CsAlTiO4 in F-43m by r2SCAN meta-GGA => density 3.25 g/cc, formation energy ΔEcp relative to the most competing phases 30 meV per atom, cohesive energy per atom 5.95 eV per atom
CsK2P in Fm-3m, cubic by r2SCAN meta-GGA => density 3.01 g/cc, formation energy ΔEcp relative to the most competing phases 18 meV per atom, cohesive energy per atom 1.76 eV per atom
BaPbAs in P4/nmm, tetragonal by r2SCAN meta-GGA => density 6.52 g/cc, cohesive energy per atom 3.47 eV per atom, density of states at the Fermi energy 0.38 per eV per atom
Th7C3O2 in Immm, orthorhombic by r2SCAN meta-GGA => density 11.06 g/cc, formation energy ΔEcp relative to the most competing phases 105 meV per atom, cohesive energy per atom 7.01 eV per atom, density of states at the Fermi energy 0.81 per eV per atom
LiCo2Ge in Fm-3m, cubic by r2SCAN meta-GGA => density 7.71 g/cc, cohesive energy per atom 3.80 eV per atom, density of states at the Fermi energy 0.373 per eV per atom
monoclinic GaTe in C2/m by r²SCAN+D4 => density 5.33 g/cc, formation energy ΔEcp relative to the most competing phases -89 meV per atom; vs experiment: density 5.44 g/cm³ (monoclinic)
NaH6TeO6F in R3, rhombohedral by r²SCAN+rVV10 => density 3.31 g/cc, formation energy ΔEcp relative to the most competing phases -12 meV per atom, cohesive energy per atom 3.71 eV per atom
NiAuSn2 in P-3m1, trigonal by r2SCAN meta-GGA => density 10.48 g/cc, formation energy ΔEcp relative to the most competing phases -27 meV per atom, cohesive energy per atom 3.85 eV per atom, density of states at the Fermi energy 0.47 per eV per atom
CoF4 in P2_1/c, monoclinic by r2SCAN meta-GGA => density 3.66 g/cc, cohesive energy per atom 3.46 eV per atom
CaYCo2O6 in Amm2, orthorhombic by r2SCAN meta-GGA => density 5.73 g/cc, cohesive energy per atom 5.53 eV per atom, density of states at the Fermi energy 0.103 per eV per atom
CuCo2InTe4 in I-42m, tetragonal by r2SCAN meta-GGA => density 5.95 g/cc, formation energy ΔEcp relative to the most competing phases 56 meV per atom, cohesive energy per atom 3.29 eV per atom
KCrCl3 in P2_1/c, monoclinic by r²SCAN+U+rVV10 => density 2.74 g/cc, formation energy ΔEcp relative to the most competing phases -30 meV per atom
WMn2B2 in I4/m, tetragonal by r2SCAN meta-GGA => density 10.50 g/cc, cohesive energy per atom 5.71 eV per atom, density of states at the Fermi energy 0.456 per eV per atom
Rb2LiGaF6 in P-6m2, hexagonal by r2SCAN meta-GGA => density 4.02 g/cc, cohesive energy per atom 4.14 eV per atom
Cs3BiF6 in P4_2/m, tetragonal by r2SCAN meta-GGA => density 4.17 g/cc, formation energy ΔEcp relative to the most competing phases 45 meV per atom, cohesive energy per atom 3.75 eV per atom
RbLuBeF6 in P2_1/m, monoclinic by r2SCAN meta-GGA => density 5.32 g/cc, formation energy ΔEcp relative to the most competing phases -19 meV per atom, cohesive energy per atom 5.43 eV per atom